Simulation summary

At the rev-vdW-DF2 level, the reaction Ti(N(CH3)2)Cl* → TiCl* + N(CH3)2* on Al-terminated Al3Ti(110) (remark: the program warned about an electronic state) shows a TS Ti···N distance (bond cleavage) of 2.65 Å, an absolute value of the transition-state imaginary frequency, frozen slab of 140 cm⁻¹, a transition-state net Bader charge of the adsorbate of -0.70 e and a zero-point energy correction to the forward activation energy of -0.04 eV.